{"compound": "first transition state in the aqueous cleavage of the Si-F bond of Si(OH)3-F by NH3", "system": "3 further explicit waters, etchant at 1 mol/L, associative path; at this point: Si-N forms", "method": "B3LYP-D4/C-PCM", "Si–F distance to the leaving group [angstrom]": 1.637, "magnitude of the unstable-mode frequency [cm⁻¹]": 80, "incipient Si–N bond length [angstrom]": 2.677, "∠(incoming group···central atom–leaving group) [deg]": 175}
{"compound": "TS(TaF5 + Si2Cl6 → Ta(SiCl3)F4 + SiCl3F, gas-phase silylation)", "system": "singlet path", "method": "ωB97X-D3(BJ)", "d(Si–F) of the forming bond [angstrom]": 1.71, "Mayer bond order of the developing silicon–fluorine bond": 0.77}
{"compound": "gaseous SiFClBr⁺", "system": "singlet, cation of: bromochlorofluorosilyl radical", "method": "ωB97X-D3(BJ)", "Si–F distance [angstrom]": 1.542, "Si–Cl distance [angstrom]": 1.936, "Si–Br distance [angstrom]": 2.082, "Br–Si–Cl angle [deg]": 125, "Br–Si–F angle [deg]": 118, "Cl–Si–F angle [deg]": 117}
{"compound": "first transition state in the aqueous cleavage of the Si-F bond of Si(OH)3-F by water (helped by F⁻)", "system": "3 further explicit waters, etchant at 1 mol/L, associative path; at this point: Si-O forms", "method": "B3LYP-D4/C-PCM", "Si–F distance to the leaving group [angstrom]": 1.657, "magnitude of the unstable-mode frequency [cm⁻¹]": 126, "incipient Si–O bond length [angstrom]": 2.203, "∠(incoming group···central atom–leaving group) [deg]": 175}